First-principles data

Task: estimate the r2SCAN result for the Ni2Pd (10-10) surface [P-3m1] (11.4 Å film).
Answer: density of electronic states g(E) within roughly 0.2 eV on either side of the Fermi level 0.949 states/eV per atom, spin polarisation near the Fermi level -69.89 % and largest atomic spin magnetic moment 0.944 μ_B

Q: What does rev-vdW-DF2 give for the (11-20) surface of WC-type MoN [P-6m2] (5.7 Å film)?
A: The density of electronic states g(E) within roughly 0.2 eV on either side of the Fermi level is 0.503 states/eV per atom.

Q: What does LDA give for the hexagonal Laves phase Fe2Nb (10-10) surface (4.1 Å film)?
A: The density of electronic states g(E) within roughly 0.2 eV on either side of the Fermi level is 1.524 states/eV per atom, the spin polarisation near the Fermi level is -27.06 % and the largest atomic spin magnetic moment is 2.226 μ_B.

Q: What does PBE give for tetragonal LaC2?
A: The density of electronic states g(E) within roughly 0.2 eV on either side of the Fermi level is 0.347 states/eV per atom and the mean Fermi speed is 7.050 10⁵ m/s.

Task: estimate the PBE result for HfZrSe6 [Pm].
Answer: density of electronic states g(E) within roughly 0.2 eV on either side of the Fermi level 0.134 states/eV per atom

Task: estimate the optB88-vdW result for the (010) surface of Mn2Fe3 [Fmmm] (7.8 Å film).
Answer: density of electronic states g(E) within roughly 0.2 eV on either side of the Fermi level 1.371 states/eV per atom, spin polarisation near the Fermi level 26.26 % and largest atomic spin magnetic moment 2.505 μ_B

Task: estimate the LDA result for a freestanding sheet of TiSSe [P3m1] (5 layers).
Answer: density of electronic states g(E) within roughly 0.2 eV on either side of the Fermi level 0.260 states/eV per atom

Task: estimate the PBEsol result for the Lu (11-20) surface [P6_3/mmc] (8.6 Å film).
Answer: density of electronic states g(E) within roughly 0.2 eV on either side of the Fermi level 1.780 states/eV per atom

Q: What does PBE give for a thin (0001)-oriented layer of Ru (about 9 Å thick, with Ni for the outermost Ru)?
A: The density of electronic states g(E) within roughly 0.2 eV on either side of the Fermi level is 1.528 states/eV per atom.

Q: What does LDA (VWN) give for a thin (110)-oriented layer of SnAuNi2 (about 9 Å thick, with Bi for the outermost Sn)?
A: The density of electronic states g(E) within roughly 0.2 eV on either side of the Fermi level is 0.622 states/eV per atom.

Q: What does PBEsol give for the Hf2CrCN2 (11-20) surface [P3m1] (7.9 Å film)?
A: The density of electronic states g(E) within roughly 0.2 eV on either side of the Fermi level is 0.333 states/eV per atom, the spin polarisation near the Fermi level is -7.10 % and the largest atomic spin magnetic moment is 1.520 μ_B.

Task: estimate the PBEsol result for MoNbN2 [P-6m2].
Answer: density of electronic states g(E) within roughly 0.2 eV on either side of the Fermi level 0.443 states/eV per atom

Q: What does RPBE give for the (100) surface of Nb2CN [C2/m] (6.7 Å film)?
A: The density of electronic states g(E) within roughly 0.2 eV on either side of the Fermi level is 0.452 states/eV per atom.

Q: What does r2SCAN give for the (001) surface of marcasite FeTe2 [Pnnm] (9.6 Å film) (remark: doubtful)?
A: The density of electronic states g(E) within roughly 0.2 eV on either side of the Fermi level is 0.343 states/eV per atom.

Task: estimate the PBE result for InSb [Imm2].
Answer: density of electronic states g(E) within roughly 0.2 eV on either side of the Fermi level 0.397 states/eV per atom and mean Fermi speed 12.29 10⁵ m/s

Q: What does PBE give for Ga3PAsSb [P3m1]?
A: The density of electronic states g(E) within roughly 0.2 eV on either side of the Fermi level is 0.026 states/eV per atom.